Calculations on AlSb (F-43m) with C on 1.56% of the Sb sites (2.7×10²⁰ cm⁻³) (periodic array of neutral dopants, at the undoped r2SCAN+rVV10 lattice, no spin-orbit coupling) with r2SCAN (remark: the same calculation in HSE06 missed its lab check) yield an optical hole mass with E$_{F}$ shifted rigidly in the undoped host bands to give the same hole count of 0.400 m_0 and an unscreened Drude plasma frequency of the pure host with equivalent rigid-band hole doping of 0.960 eV.
Calculations on diamond (space group Fd-3m) doped with 3.12 at.% substitutional antimony on carbon sites (5.5×10²¹ atoms/cm³) (periodic array of neutral dopants, at the undoped r2SCAN lattice, no spin-orbit coupling) with TASK on r2SCAN geometries (remark: the same calculation in HSE06 missed its lab check) yield an electron effective mass from the plasma frequency (undoped host, rigid bands, same n) of 0.436 m_0 and an unscreened plasmon energy of the undoped host at matched electron density in the rigid-band approximation (RBA) of 4.19 eV.
Calculations on Si-doped BAs (F-43m, 6.25% of As sites substituted, 2.3×10²¹ cm⁻³) (periodic array of neutral dopants, at the undoped r2SCAN lattice, no spin-orbit coupling) with LAK on r2SCAN geometries (remark: the same calculation in HSE06 missed its lab check) yield an optical hole mass with E$_{F}$ shifted rigidly in the undoped host bands to give the same hole count of 0.388 m_0 and an unscreened Drude plasma frequency of the pure host with equivalent rigid-band hole doping of 2.85 eV.
With r2SCAN, we obtain for α-Ga2O3 (R-3c) with Ge on 1.56% of the Ga sites (6.5×10²⁰ cm⁻³) (periodic array of neutral dopants, at the undoped r2SCAN lattice, no spin-orbit coupling) (remark: the same calculation in HSE06 missed its lab check) an electron effective mass from the plasma frequency (undoped host, rigid bands, same n) of 0.374 m_0 and an unscreened plasmon energy of the undoped host at matched electron density in the rigid-band approximation (RBA) of 1.55 eV.